Task: estimate the DFT (PBEsol) result for rhombohedral ordered Na0.5Li0.5NbO3 [R3, no. 146] (uniaxially strained by +2% along [0001]).
Answer: energy relative to the unstrained cell 2.246 meV/atom and uniaxial stress, positive in tension 3.435 GPa

Task: estimate the GFN1-xTB (tight binding) result for monoclinic GeSi2N4 [Pm, no. 6] (uniaxially strained by -1.5% along [010]).
Answer: energy relative to the unstrained cell 2.561 meV/atom and uniaxial stress, positive in tension -4.657 GPa

Task: estimate the HSE06@PBE result for a sheet of MoSTe (+2% uniaxial strain along a shortest lattice vector) (remark: doubtful).
Answer: electron affinity 4.57 eV

Q: What does DFT-LDA give for hexagonal CaCdSb (calcium cadmium antimonide) [P-62m, no. 189]?
A: The volume is 25.7 Å³ per atom.